{"compound": "(211)-oriented HfRe surface", "space_group": "Pm3̄m", "method": "DFT (PBEsol)", "WF [eV]": 4.00}